With DFT (r2SCAN), we obtain for the strontium calcium oxide SrCaO2 [P4/mmm] (at 300 K) a median free path (heat carriers) of 30 nm, a median speed (heat carriers) of 3.7 km/s and a median lifetime (heat carriers) of 7.6 ps.

Calculations on Ca4TiN4 [P-1] with DFT (r2SCAN) yield a rms displacement along one axis at 298 K (Ca) of 0.084 Å, a rms displacement along one axis at 298 K (Ti) of 0.063 Å and a rms displacement along one axis at 298 K (N) of 0.086 Å.

With DFT (r2SCAN), we obtain for the yttrium gallium sulfide Y3GaS6 [Cmc21] a refractive indices for light polarised (along a) of 2.437, a refractive indices for light polarised (along b) of 2.404 and a refractive indices for light polarised (along c) of 2.465.

With r2SCAN and r2SCAN+rVV10, we obtain for ZnGaAlTe2Se2 [P1] (remark: signs depend on the cell's orientation) an electrons' part of the Pockels coefficient (r63) of 3.39 pm/V, an electrons' part of the Pockels coefficient (r52) of 3.30 pm/V, an electrons' part of the Pockels coefficient (r41) of 3.22 pm/V, an electrons' part of the Pockels coefficient (r11) of 0.44 pm/V, an electrons' part of the Pockels coefficient (r43) of 0.57 pm/V and an electrons' part of the Pockels coefficient (r22) of 0.53 pm/V.

Calculations on Cu2SiSe3 [Cmc21] (at 300 K) with DFT (r2SCAN) yield a frequency below which heat is carried in 100 nm grains (50%) of 41 cm-1 and a frequency below which heat is carried in 100 nm grains (90%) of 101 cm-1.

With r2SCAN + spin-orbit coupling, we obtain for conduction electrons in TaO(AsO4) [P4/n] a Seebeck coefficient at 600 K (doping 1e+18 per cm³) of -590 μV/K, a Seebeck coefficient at 600 K (doping 1e+19 per cm³) of -392 μV/K, a Seebeck coefficient at 600 K (doping 1e+20 per cm³) of -206 μV/K and a Seebeck coefficient at 600 K (doping 1e+21 per cm³) of -85 μV/K.

Calculations on conduction electrons in Cu2HfSeS2 [C2/m] with HSE06 + spin-orbit coupling yield a highest power factor over relaxation time (300 K) of 6.7 ×10¹⁰ W/(m K² s), a highest power factor over relaxation time (600 K) of 17 ×10¹⁰ W/(m K² s) and a highest power factor over relaxation time (900 K) of 25 ×10¹⁰ W/(m K² s).

Calculations on intermetallic ScV2Ga4 [I4/mmm] with DFT (r2SCAN) yield a highest mode slope of 5.0 cm-1/GPa, a highest mode Gruneisen parameter of 1.81, a least Gruneisen parameter of modes from 50 cm-1 of 1.1 and a bulk modulus of 108 GPa.

With HSE06 + spin-orbit coupling, we obtain for hole carriers in strontium yttrium sulfide SrY2S4 [Pnma] a Seebeck coefficient at 600 K (doping 1e+18 per cm³) of 606 μV/K, a Seebeck coefficient at 600 K (doping 1e+19 per cm³) of 409 μV/K, a Seebeck coefficient at 600 K (doping 1e+20 per cm³) of 220 μV/K and a Seebeck coefficient at 600 K (doping 1e+21 per cm³) of 86 μV/K.

Calculations on hole carriers in lanthanum cobalt carbide LaCoC2 [Cc] with r2SCAN + spin-orbit coupling (remark: The undoped crystal's own electrons and holes change the coefficient by 10 μV/K or more up to 10²⁰ per cm³ at 300 K, up to 10²¹ at 600 K and up to 10²¹ at 900 K, and the second set's often at heavier doping and lower temperature too. Those values, of which some even have their sign reversed, hang on the gap, and on giving electrons and holes the same relaxation time. r2SCAN usually makes a gap too narrow. HSE06 gives these bands a gap of 0.31 eV) yield a Seebeck coefficient at 900 K (doping 1e+18 per cm³) of -33 μV/K, a Seebeck coefficient at 900 K (doping 1e+19 per cm³) of -32 μV/K, a Seebeck coefficient at 900 K (doping 1e+20 per cm³) of -20 μV/K and a Seebeck coefficient at 900 K (doping 1e+21 per cm³) of 64 μV/K.

Calculations on the potassium palladium sulfide K2PdS2 [Immm] with DFT (r2SCAN) yield a highest phonon frequency of 338 cm-1, a highest longitudinal phonon frequency at gamma of 338 cm-1, a mean phonon frequency of 167 cm-1, a Debye temperature of the mean phonon frequency of 320 K, a widest phonon gap of 28 cm-1 and a zero point energy of 31.0 meV/atom.

With DFT (r2SCAN), we obtain for CuMg2(AsO4)2 [P-1] (at 300 K) a frequency below which heat is carried (50%) of 71 cm-1 and a frequency below which heat is carried (90%) of 188 cm-1.

With DFT (r2SCAN), we obtain for BaRuTeO6 [P312] (at 600 K) a lattice thermal conductivity within one 100 nm grain (a) of 2.9 W/(m K), a lattice thermal conductivity within one 100 nm grain (b) of 2.9 W/(m K) and a lattice thermal conductivity within one 100 nm grain (c) of 1.3 W/(m K).

Calculations on Sr5Sn2As6 [Pbam] with r2SCAN+rVV10 yield a mean on site force constant (Sr) of 67 N/m, a mean on site force constant (Sn) of 148 N/m and a mean on site force constant (As) of 94 N/m.

With DFT (r2SCAN), we obtain for the zinc tantalum nitride Zn2TaN3 [Cmc21] an electronic permittivity of 6.36, an ionic permittivity of 5.78, a refractive index of 2.52, a birefringence of 0.062, a reflectance below the gap of 0.187 and an electronic polarisability of 11.6 Å³ per formula unit.

With DFT (r2SCAN), we obtain for cobalt triantimonide [Im-3] an isochoric specific heat at 298 K of 0.222 J/(g K).